Calculated properties

crystal & symmetry & case & theory & remark & result \\
\hline
WSeTe & P63mc & sheet, 2 layers & HSE06@PBE & - & computed E$_{g}$^dir 1.266 eV \\
SnSi4C5 & Cm & neutral C vacancy (site 1 of 5), 30-atom cell, from the pure elements & r²SCAN & doubtful: it includes the strain energy of another functional's geometry & ΔE$_{f}$ 5.1 eV \\